Formula  Case  Method  Remark  Electron-impact total ionization cross section (TICS) at 200 eV [Å²]  Electron-impact total ionization cross section (TICS) at 500 eV [Å²]  Electron-impact total ionization cross section (TICS) at 1000 eV [Å²]
gaseous CF3COOH  name: trifluoroacetic acid  binary-encounter-Bethe (BEB) theory on G0W0 levels//ωB97X-D3(BJ)  not checked against measurements  8.75  5.74  3.65
gaseous Si(OH)4  name: tetrahydroxysilane  binary-encounter-Bethe (BEB) theory on G0W0 levels//ωB97X-D3(BJ)  not checked against measurements  8.80  5.47  3.39